1. defect complex of an oxygen vacancy and an added hydrogen atom near the a-ZrO2/a-SiO2 heterointerface, 0.3 Å into the a-ZrO2 from interface 1: TASK (remark: one site in one model; a metastable level in HSE06; the glass itself may hold the carrier; the passivant doesn't stay bonded at the defect; includes a wider rearrangement of the stack; the same calculation in HSE06 missed its lab check) transition level above valence band of amorphous ZrO2 (+3/+2) 4.16 eV
2. O vacancy whose neighbors include 2 N in place of 2 O, near the interface of a-ZrO2 on a-Al2O3, 0.1 Å into the a-Al2O3 from interface 1: HSE06 (remark: one site in one model; involves a charge at which two N have bonded as N2 or its anion; a nearby site is lower; a lower state of another sort isn't counted; includes a wider rearrangement of the stack; an unsure charge correction; this method missed its lab check) transition level above valence band of amorphous ZrO2 (+6/+4) 2.19 eV